## surface step chd* → cyclo[CH2CHCHCHCHCH]* + H* on the Ru(0001) surface carrying 2.9 preadsorbed PF3 per nm², 1.02 nm² cell, chd: 1,3-cyclohexadiene
optB88-vdW//rev-vdW-DF2 results
remark: the same calculation in rev-vdW-DF2 missed its lab check on clean surfaces' barriers
reaction barrier measured from the adsorbed reactant: 0.13 eV
change in transition-state energy from the clean surface, with both energies relative to the gas: 0.02 eV

## reaction MoCp2* → Mo(Cp)* + (Cp)* on Si-terminated Mo5Si3(110)
rev-vdW-DF2 results
remark: this method missed its lab check; the barrier may be far too high, as the path may not begin at the reactant's lowest pose; the saddle is mainly another motion than the bond's breaking
reaction barrier measured from the adsorbed reactant: 1.04 eV

## CH2N* → HCN* + H*, Al/Cu-terminated η2-CuAl(001), axes b < c < a
optB88-vdW//rev-vdW-DF2 results
remark: the same calculation in rev-vdW-DF2 missed its lab check
reaction barrier measured from the adsorbed reactant: 1.23 eV

## reaction Cu(hfac)(vtms)* → Cu(vtms)* + hfac* on Al/Cu-terminated θ-CuAl2(101), hfac: hexafluoroacetylacetonate, vtms: vinyltrimethylsilane, SiC5H12
rev-vdW-DF2 results
remark: this method missed its lab check
reaction barrier measured from the adsorbed reactant: 0.07 eV
ETS relative to the gas-phase reactant: -2.08 eV

## the reaction Ni(CH2CHCH2)2* → Ni(CH2CHCH2)(CH2CHCH)* + H* on Al/Ni-terminated NiAl(110) precovered with 5.3 C2H5 per nm², 0.94 nm² cell
r²SCAN+rVV10//rev-vdW-DF2 results
remark: the same calculation in rev-vdW-DF2 missed its lab check on clean surfaces' barriers; the layer has a lower arrangement that the search missed; the layer rearranges into a higher form than its reference, and a lower one may exist
reaction barrier measured from the adsorbed reactant: 1.48 eV
ETS relative to the gas-phase reactant: 0.87 eV

## surface reaction CH3CH2I_ads → C2H5_ads + I_ads on Mo(110) with 5.3 × 10¹⁴ cm⁻² of preadsorbed Br, 1.12 nm² cell
RPBE//rev-vdW-DF2 results
remark: the layer rearranges into a higher form than its reference, and a lower one may exist; the reactant is unbound in this method, so this means little
reaction barrier measured from the adsorbed reactant: 0.61 eV

## Hf(HF)(NH)F3* fragmentation step giving Hf(NH)F3* + HF* on a HfN(100) slab with an Hf/N mixed termination
rev-vdW-DF2 results
remark: this method missed its lab check; freeing the products takes more than this barrier; a reactant or product has no intact minimum
reaction barrier measured from the adsorbed reactant: 0.37 eV

## bond scission in SiBrCl3* yielding SiBrCl2* + Cl* on Si-terminated HfSi(210) (axes chosen so that b < c < a)
rev-vdW-DF2 results
remark: this method missed its lab check
reaction barrier measured from the adsorbed reactant: 0.33 eV
ETS relative to the gas-phase reactant: -0.42 eV

## the reaction CH3CH* → CH2CH* + H* on Si/Ti-terminated C54-TiSi2(131) (axes a < b < c)
RPBE//rev-vdW-DF2 results
reaction barrier measured from the adsorbed reactant: 0.73 eV

## Si3H8* ⟶ SiH3SiH2* + SiH3* on Ru/Si-terminated RuSi(110) with the CsCl structure and an Si areal density of 14.4 per nm², 0.97 nm² cell
RPBE//rev-vdW-DF2 results
remark: the reactant is unbound in this method, so this means little
reaction barrier measured from the adsorbed reactant: 1.33 eV

## CH3CH(CH3)NH2(a) → CH3CH(CH3)NH(a) + H(a) on CoSi2(110)-Co/Si
RPBE//rev-vdW-DF2 results
reaction barrier measured from the adsorbed reactant: 1.06 eV
ETS relative to the gas-phase reactant: 0.50 eV

## the reaction Al(acac)(CH3)* → Al(acac)* + CH3* on Pt(111), acac: acetylacetonate
rev-vdW-DF2 results
remark: this method missed its lab check
reaction barrier measured from the adsorbed reactant: 0.11 eV

## splitting of SiBrCH3* into co-products CH3* and SiBr* on the (110) face of tungsten
r²SCAN+rVV10//rev-vdW-DF2 results
remark: the same calculation in rev-vdW-DF2 missed its lab check; the path may rise further; only an estimate, as no saddle converged
reaction barrier measured from the adsorbed reactant: 0.21 eV

## reaction Al(CH3)3* → Al(CH3)2* + CH3* on Al-terminated RuAl(100) precovered with 1.9 chd per nm², 1.61 nm² cell, chd: 1,3-cyclohexadiene
RPBE//rev-vdW-DF2 results
reaction barrier measured from the adsorbed reactant: 0.82 eV
ETS relative to the gas-phase reactant: 0.60 eV

## the reaction SiH2I2* → SiH2I* + I* on Si-terminated NiSi2(111) precovered with 1.7 PF3 per nm², 1.15 nm² cell
rev-vdW-DF2 results
remark: this method missed its lab check on clean surfaces' barriers; an adsorbed state may be short-lived; only an estimate, as no saddle converged
reaction barrier measured from the adsorbed reactant: 0.12 eV
Ea of the reverse step, with the products adsorbed apart as the reference: 1.38 eV

## the reaction OH* → H* + O* on Al/Rh-terminated RhAl(110) precovered with 8.9 O per nm², 1.01 nm² cell
r²SCAN+rVV10//rev-vdW-DF2 results
remark: the same calculation in rev-vdW-DF2 missed its lab check on clean surfaces' barriers; the surface itself rearranges; the barrier may be too high, as the path starts above the reactants' lowest state; the layer rearranges into a higher form than its reference, and a lower one may exist; may include a further rebuilding of the surface
reaction barrier measured from the adsorbed reactant: 1.87 eV

## the reaction Al(CH3CH(CH2)CH3)2(iPr-amd)* → Al(CH3CH(CH2)CH3)2* + iPr-amd* on Al-terminated Ni2Al3(10-11), iPr-amd: N,N'-diisopropylacetamidinate
r²SCAN+rVV10//rev-vdW-DF2 results
remark: the same calculation in rev-vdW-DF2 missed its lab check; the barrier may be far too high, as the path may not begin at the reactant's lowest pose
reaction barrier measured from the adsorbed reactant: 0.72 eV
ETS relative to the gas-phase reactant: -1.03 eV

## reaction Ir(hfac)(CO)2* → Ir(hfac)(CO)* + CO* on Ir(111) precovered with 5.6 NH per nm², 1.61 nm² cell, hfac: hexafluoroacetylacetonate
optB88-vdW//rev-vdW-DF2 results
remark: the same calculation in rev-vdW-DF2 missed its lab check on clean surfaces' barriers; the layer rearranges into a lower form than its reference; the layer has a lower arrangement that the search missed; the barrier may be too high, as the path starts above the reactants' lowest state; counts from the reactant's rearranged layer; the top may be too high, as its layer is in a higher form than the reactant's; the search may have missed a lower arrangement of the layer
reaction barrier measured from the adsorbed reactant: 0.80 eV

## reaction Ta(N(CH3)2)5(NH2)* → Ta(HN(CH3)2)(N(CH3)2)4(NH)* on N-terminated ε-TaN(10-11)
optB88-vdW//rev-vdW-DF2 results
remark: the same calculation in rev-vdW-DF2 missed its lab check; only an estimate, as no saddle converged; further bonds break past the saddle
reaction barrier measured from the adsorbed reactant: 1.36 eV

## CHC(ads) → CH(ads) + C(ads) on Rh(100)
r²SCAN+rVV10//rev-vdW-DF2 results
remark: the same calculation in rev-vdW-DF2 missed its lab check
reaction barrier measured from the adsorbed reactant: 1.11 eV

## surface reaction Mo(NH3)(PF3)5(ads) → Mo(NH3)(PF3)4(ads) + PF3(ads) on Mo/N-terminated β-Mo2N(001)
optB88-vdW//rev-vdW-DF2 results
remark: the same calculation in rev-vdW-DF2 missed its lab check; a lower path, on which other bonds change too, may exist; only an estimate, as no saddle converged
reaction barrier measured from the adsorbed reactant: 1.19 eV

## the reaction HI* → H* + I* on Al-terminated Al3Ti(110) precovered with 6.4 I per nm², 1.4 nm² cell
RPBE//rev-vdW-DF2 results
remark: the layer has a lower arrangement that the search missed
reaction barrier measured from the adsorbed reactant: 1.19 eV
ETS relative to the gas-phase reactant: 1.24 eV
change in transition-state energy from the clean surface, with both energies relative to the gas: 1.19 eV

## reaction SiH2I2* → SiHI2* + H* on Si-terminated IrSi(011) (axes b < a < c) precovered with 2.5 CH2CHCH2 per nm², 1.57 nm² cell
optB88-vdW//rev-vdW-DF2 results
remark: the same calculation in rev-vdW-DF2 missed its lab check on clean surfaces' barriers; it may split as it lands
reaction barrier measured from the adsorbed reactant: 0.30 eV

## decomposition of CH3CH(CH3)NC(CH2)NCH(CH2)CH2* into CH3C(CH3)NC(CH2)NCH(CH2)CH2* and H* over Ni/Si-terminated NiSi(010) (lattice constants ordered b < a < c)
optB88-vdW//rev-vdW-DF2 results
remark: the same calculation in rev-vdW-DF2 missed its lab check
reaction barrier measured from the adsorbed reactant: 1.04 eV